Relaxed structures from a DFT study of the reaction O-H* + (O)2Ta(NtBu)(NEt2)* → (O)3Ta(NtBu)* + HNEt2 (later ligand exchange; following O-H* + Ta(NtBu)(NEt2)3 → O-Ta(NtBu)(NEt2)2* + HNEt2 and then O-H* + O-Ta(NtBu)(NEt2)2* → (O)2Ta(NtBu)(NEt2)* + HNEt2; the grafted Ta is bonded to two O and one OH of the surface) on hydroxylated α-Al2O3(0001), with 15.3 bridging OH per nm²

They can include metastable forms, forms that only their symmetry keeps from distorting, and reference structures, such as a clean host or a free molecule. Many lattices were held, and may come from another functional. Learned potentials proposed many of the starting structures, and made any amorphous part.

A slab (49 Al, 4 C, 27 H, 1 N, 84 O and 1 Ta atoms), relaxed in r2SCAN+rVV10 with the first 35 atoms held:
166
Lattice="12.5758 0 0 -6.2879 10.891 0 0 0 25" pbc="T T F"
Al 0.001 0 6
Al 8.085 1.556 6
Al 3.594 3.112 6
Al -0.897 4.668 6
Al 7.187 6.224 6
Al 2.696 7.78 6
Al -1.796 9.335 6
O 11.002 0.59 6.137
O 1.299 1.069 6.137
O 3.871 1.453 6.137
O 6.511 2.146 6.137
O 9.383 2.625 6.137
O -0.621 3.009 6.137
O 2.019 3.702 6.137
O 4.892 4.181 6.137
O 7.464 4.565 6.137
O -2.472 5.258 6.137
O 0.401 5.737 6.137
O 2.972 6.121 6.137
O 5.612 6.814 6.137
O -4.091 7.293 6.137
O -1.519 7.677 6.137
O 1.121 8.369 6.137
O 3.994 8.848 6.137
O 6.565 9.233 6.137
O -3.37 9.925 6.137
O -0.498 10.404 6.137
O 2.074 10.788 6.137
Al 5.39 1.038 7.002
Al 0.899 2.594 7.002
Al 8.984 4.149 7.002
Al 4.492 5.705 7.002
Al 0.001 7.261 7.002
Al -4.49 8.817 7.002
Al 3.594 10.373 7.002
Al 2.697 0.519 7.279
Al 10.779 2.074 7.279
Al 6.289 3.631 7.278
Al 1.798 5.188 7.279
Al -2.694 6.743 7.278
Al 5.39 8.298 7.279
Al 0.899 9.854 7.278
O 4.276 0.068 8.278
O 6.789 0.56 8.274
O 9.601 0.931 8.278
O -0.215 1.622 8.283
O 2.294 2.114 8.279
O 5.106 2.487 8.276
O 7.871 3.178 8.278
O 10.382 3.67 8.277
O 0.613 4.042 8.279
O 3.376 4.733 8.279
O 5.89 5.227 8.275
O 8.7 5.6 8.275
O -1.113 6.291 8.276
O 1.399 6.782 8.276
O 4.209 7.155 8.277
O 6.971 7.848 8.279
O -3.093 8.34 8.274
O -0.282 8.712 8.274
O 2.482 9.401 8.279
O 4.992 9.895 8.279
O -4.774 10.27 8.279
Al 3.593 3.11 9.147
Al -0.898 4.67 9.148
Al 7.189 6.224 9.148
Al -1.794 9.336 9.147
Al -6.286 10.89 9.15
Al 8.087 1.554 9.15
Al 2.697 7.778 9.155
Al 5.392 1.037 9.608
Al 0.894 2.593 9.604
Al 8.982 4.151 9.605
Al 4.49 5.705 9.606
Al 0 7.266 9.606
Al -4.491 8.82 9.607
Al 3.59 10.37 9.609
O 8.361 0.122 10.459
O 11.19 0.478 10.469
O 1.111 0.966 10.481
O 3.869 1.678 10.459
O 6.7 2.035 10.459
O 9.196 2.518 10.46
O -0.627 3.225 10.476
O 2.197 3.594 10.47
O 4.712 4.072 10.455
O 7.466 4.791 10.458
O -2.287 5.153 10.454
O 0.21 5.63 10.455
O 2.973 6.346 10.457
O 5.8 6.698 10.461
O 8.296 7.188 10.458
O -1.522 7.904 10.453
O 1.31 8.258 10.461
O 3.81 8.741 10.466
O 6.563 9.455 10.463
O -3.184 9.815 10.459
O -0.679 10.297 10.455
Al 2.716 0.516 11.4
Al 10.764 2.066 11.385
Al 6.302 3.632 11.386
Al 1.799 5.205 11.384
Al -2.699 6.751 11.377
Al 5.39 8.283 11.389
Al 0.902 9.851 11.387
Al 8.055 1.575 11.721
Al 3.619 3.124 11.708
Al -0.922 4.72 11.713
Al 7.165 6.239 11.716
Al 2.677 7.798 11.73
Al -1.809 9.355 11.71
Al 6.257 10.882 11.715
O 5.148 2.65 12.542
O 6.939 0.44 12.606
O 9.597 1.103 12.56
O -0.447 1.502 12.647
O 2.531 2.004 12.64
O 7.675 3.106 12.616
O -2.038 3.564 12.579
H 8.423 3.729 12.614
O 0.596 4.317 12.631
O 3.16 4.631 12.61
O 6.039 5.11 12.598
O 8.707 5.77 12.564
O -1.341 6.231 12.61
O 1.534 6.673 12.571
H -0.576 6.834 12.65
O 4.218 7.309 12.562
O 6.769 7.761 12.621
O -2.956 8.235 12.595
H 7.533 8.362 12.635
O -0.274 8.877 12.561
O 2.274 9.322 12.624
O 5.139 9.758 12.607
H 3.028 9.937 12.642
O -4.768 10.48 12.576
O -2.222 10.857 12.609
H 4.786 0.614 12.688
H 3.898 5.262 12.686
H 7.329 0.157 13.438
Ta 0.907 2.615 13.388
H 6.415 4.82 13.434
H 1.747 6.342 13.447
H -2.562 7.951 13.425
H 5.521 9.483 13.446
H 9.798 1.291 13.477
H 5.269 2.833 13.474
H -1.939 3.45 13.527
H 8.859 6.059 13.465
H 4.379 7.543 13.477
H -0.119 9.139 13.469
H -4.469 10.563 13.483
N 0.822 2.598 15.187
C 0.788 2.637 16.615
H -1.373 2.503 16.715
H -0.028 4.644 16.675
H 1.74 4.58 16.74
H 12.028 0.935 16.755
H 2.925 2.342 16.814
H 1.983 0.842 16.86
C -0.503 1.969 17.108
C 0.823 4.097 17.088
C 2.001 1.887 17.183
H -0.56 1.968 18.201
H 0.787 4.161 18.181
H 2.008 1.915 18.278

A slab (49 Al, 4 C, 27 H, 1 N, 84 O and 1 Ta atoms), relaxed in r2SCAN+rVV10 with the first 35 atoms held:
166
Lattice="12.5758 0 0 -6.2879 10.891 0 0 0 25" pbc="T T F"
Al 0.001 0 6
Al 8.085 1.556 6
Al 3.594 3.112 6
Al -0.897 4.668 6
Al 7.187 6.224 6
Al 2.696 7.78 6
Al -1.796 9.335 6
O 11.002 0.59 6.137
O 1.299 1.069 6.137
O 3.871 1.453 6.137
O 6.511 2.146 6.137
O 9.383 2.625 6.137
O -0.621 3.009 6.137
O 2.019 3.702 6.137
O 4.892 4.181 6.137
O 7.464 4.565 6.137
O -2.472 5.258 6.137
O 0.401 5.737 6.137
O 2.972 6.121 6.137
O 5.612 6.814 6.137
O -4.091 7.293 6.137
O -1.519 7.677 6.137
O 1.121 8.369 6.137
O 3.994 8.848 6.137
O 6.565 9.233 6.137
O -3.37 9.925 6.137
O -0.498 10.404 6.137
O 2.074 10.788 6.137
Al 5.39 1.038 7.002
Al 0.899 2.594 7.002
Al 8.984 4.149 7.002
Al 4.492 5.705 7.002
Al 0.001 7.261 7.002
Al -4.49 8.817 7.002
Al 3.594 10.373 7.002
Al 2.696 0.52 7.279
Al 10.779 2.075 7.278
Al 6.289 3.631 7.277
Al 1.797 5.188 7.28
Al -2.693 6.742 7.278
Al 5.39 8.298 7.279
Al 0.899 9.854 7.279
O 4.275 0.068 8.278
O 6.789 0.559 8.273
O 9.601 0.93 8.277
O -0.214 1.623 8.282
O 2.294 2.115 8.278
O 5.108 2.487 8.274
O 7.871 3.178 8.278
O 10.381 3.67 8.276
O 0.612 4.043 8.279
O 3.378 4.733 8.278
O 5.891 5.228 8.273
O 8.701 5.601 8.275
O -1.115 6.291 8.281
O 1.396 6.781 8.278
O 4.208 7.155 8.278
O 6.971 7.849 8.279
O -3.094 8.342 8.279
O -0.284 8.71 8.277
O 2.481 9.399 8.28
O 4.993 9.892 8.278
O -4.775 10.271 8.282
Al 0 0.002 9.15
Al 8.089 1.551 9.149
Al 3.593 3.11 9.146
Al 7.188 6.225 9.144
Al -1.795 9.339 9.146
Al -0.899 4.667 9.154
Al 2.695 7.776 9.156
Al 5.393 1.039 9.605
Al 0.895 2.598 9.606
Al 8.984 4.147 9.603
Al 4.487 5.705 9.604
Al -0.004 7.263 9.608
Al -4.49 8.825 9.607
Al 3.59 10.365 9.608
O 8.361 0.116 10.458
O 11.192 0.47 10.462
O 1.111 0.975 10.487
O 3.876 1.687 10.454
O 6.704 2.03 10.457
O 9.197 2.513 10.457
O -0.631 3.227 10.468
O 2.202 3.601 10.461
O 4.723 4.076 10.45
O 7.468 4.788 10.454
O -2.289 5.15 10.457
O 0.206 5.629 10.464
O 2.97 6.345 10.458
O 5.798 6.695 10.461
O 8.293 7.191 10.462
O -1.53 7.908 10.462
O 1.306 8.255 10.463
O 3.809 8.738 10.468
O 6.566 9.448 10.468
O -3.195 9.824 10.476
O -0.678 10.296 10.45
Al 2.722 0.552 11.419
Al 10.767 2.063 11.38
Al 6.312 3.623 11.384
Al 1.794 5.194 11.392
Al -2.703 6.747 11.371
Al 5.388 8.279 11.388
Al 0.903 9.846 11.387
Al 8.059 1.567 11.72
Al 3.637 3.15 11.704
Al -0.921 4.712 11.726
Al 7.156 6.216 11.709
Al 2.672 7.788 11.731
Al -1.805 9.367 11.703
Al 6.26 10.874 11.711
O 5.162 2.648 12.537
O 6.941 0.433 12.605
O 9.598 1.092 12.555
O -0.466 1.504 12.626
O 2.568 2.046 12.632
O 7.685 3.1 12.613
O -2.055 3.565 12.58
H 8.448 3.705 12.61
O 0.596 4.276 12.634
O 3.173 4.651 12.604
O 6.042 5.095 12.6
O 8.706 5.782 12.556
O -1.351 6.24 12.609
O 1.526 6.664 12.575
H -0.585 6.841 12.65
O 4.22 7.307 12.564
O 6.767 7.736 12.629
H 7.596 8.235 12.608
O -2.994 8.276 12.612
O -0.284 8.874 12.564
O 2.271 9.313 12.625
O 5.151 9.749 12.609
H 3.024 9.93 12.643
O -2.213 10.865 12.602
H 4.791 0.624 12.694
H 3.896 5.298 12.672
O -4.783 10.634 12.651
H -4.356 9.909 13.114
H 7.332 0.156 13.438
Ta 0.921 2.561 13.394
H 6.42 4.806 13.435
H -2.597 7.979 13.438
H 9.813 1.276 13.469
H 5.273 2.839 13.468
H -1.903 3.42 13.518
H 8.871 6.013 13.471
H 1.742 6.336 13.451
H 4.373 7.552 13.478
H -0.133 9.151 13.469
H 5.533 9.497 13.455
N 0.809 2.59 15.191
H 2.056 0.701 16.594
H 3.04 2.172 16.605
C 0.904 2.535 16.617
H -0.465 0.863 16.787
H 1.928 4.439 16.769
H -1.244 2.451 16.905
H 0.165 4.556 16.9
C 2.136 1.709 17.011
C -0.358 1.875 17.189
C 1.036 3.957 17.18
H 2.237 1.634 18.099
H -0.317 1.815 18.281
H 1.116 3.943 18.272
